[vdW-DF2] UO2Br [Cmcm, no. 63], +0.8% axial strain in the [100] direction: maximum local spin moment = 1.072 μB, E(ε) − E(0) = 1.279 meV per atom, uniaxial tensile stress (negative in compression) = 2.393 GPa
[DFT (r2SCAN)] RhCaRbF6 [F-43m, no. 216]: effective mass of electrons = 1.83 m₀
[rev-vdW-DF2] InSeCl7 [P1, no. 1], pressurized to 2 GPa: V/N = 25.2 Å³/atom
[DFT (r2SCAN)] CuIrTi2Hf2 [P4/mmm, no. 123], (001)-plane biaxial strain: -1.2%: unit cell dimension a = 3.055 Å, lattice constant c = 10.76 Å, D_calc = 11.71 g cm⁻³, average nearest-neighbor distance = 2.753 Å, shortest Ir–neighbor distance in the first coordination shell = 2.690 Å, longest Ir bond length in the first coordination shell = 2.690 Å
[MN15-L] Cs2Na2HfSe4 [C222]: directional harmonic mean hole mass ⟨1/m_h*⟩⁻¹ = 1.488 m₀
[DFT-PBEsol] Ge3STe2 [Cm, no. 8]: Voigt–Reuss–Hill shear modulus = 29.82 GPa, polycrystalline Young's modulus (Hill) = 72.98 GPa, Hill-averaged Poisson ratio = 0.224, longitudinal wave speed c_L in a polycrystal = 3.786 km/s, polycrystalline transverse sound velocity = 2.259 km/s
[DFT (r2SCAN)] GaCdSbTe [R3m, no. 160] (remark: doubtful: the gap is so narrow that the bands may be inverted): effective mass of electrons = 0.02 m₀
[PET-OMat-S (machine-learned potential)] CaSrZn2Sn2 [P-3m1]: formation energy = -0.51 eV/atom
[WC] vanadium monotelluride [Cmcm, no. 63], -1.2% axial strain in the [100] direction: total magnetic moment per atom = 0.00 Bohr magnetons per atom
[rSCAN] V3As2 [P4/m, no. 83] (remark: doubtful: it includes the strain energy of another functional's geometry): formation energy = -0.60 eV/atom
[DFT (LDA)] BaSnF6 [Fm-3m]: effective mass of electrons = 0.72 m₀
[HISS] Cr7Ge [Pm-3], +1% biaxial strain in the (111) plane: average DOS within approximately ±0.2 eV of the Fermi level = 0.465 states/eV per atom, E(ε) − E(0) = 1.364 meV per atom, ⟨σ_∥⟩ (tension positive) = 1.952 GPa
[DFT-PBEsol] EuCsTe2 [P63/mmc, no. 194], +2.4% axial strain in the [0001] direction: average DOS within approximately ±0.2 eV of the Fermi level = 1.379 states/eV per atom, spin polarization near E_F = 81.99 %, maximum local spin moment = 6.353 μB, E(ε) − E(0) = 1.798 meV per atom, uniaxial tensile stress (negative in compression) = 0.632 GPa
[PET-OMat-S (machine-learned potential)] Al8Ni2Rh4IrAg [Imm2, no. 44]: Voigt–Reuss–Hill shear modulus = 42.59 GPa, polycrystalline Young's modulus (Hill) = 117.8 GPa, Hill-averaged Poisson ratio = 0.383, longitudinal wave speed c_L in a polycrystal = 5.313 km/s, polycrystalline transverse sound velocity = 2.310 km/s, Debye temperature from elastic constants = 325.5 K
[TASK] BaSCl [C2/m, no. 12] (remark: doubtful): directional harmonic mean hole mass ⟨1/m_h*⟩⁻¹ = 3.343 m₀
[B3PW91] W2Mo2Se3Te5 [Cm], at 4 GPa: computed electronic band gap = 1.42 eV
[evGW@r2SCAN] Zn3LiKO4 [Cm, no. 8]: computed electronic band gap = 4.46 eV
[DFT (r2SCAN)] Mo3TiSi8 [Pm, no. 6], cell parameters taken from TiMo3Ge8: average DOS within approximately ±0.4 eV of the Fermi level = 0.376 states/eV per atom
[WC] thallium(I) arsenate [P-43n, no. 218] (remark: doubtful: it includes the strain energy of another functional's geometry): formation energy = -0.89 eV/atom
[DFT-PBEsol] ScYCO [P63mc, no. 186] (remark: doubtful): average ε_∞ = 8.934, static refractive index n(0) averaged over directions = 2.989
[MACE-MPA-0 (machine-learned potential)] AuCu3S2 [R32, no. 155]: frequency of the lowest Γ-point optical mode (negative values denote imaginary frequencies) = 32.26 cm-1
[MACE-MPA-0 (machine-learned potential)] Pt2CoTi3Si3 [P3m1, no. 156]: bulk modulus B_0 = 132 GPa
[DFT (r2SCAN)] CuRuTi6 [I4/mmm, no. 139]: formation energy = -0.22 eV/atom
[GFN1-xTB (tight binding)] AlRh7 [Fm-3m, no. 225], (001)-plane biaxial strain: -2.25%: E(ε) − E(0) = 13.56 meV per atom, ⟨σ_∥⟩ (tension positive) = -7.572 GPa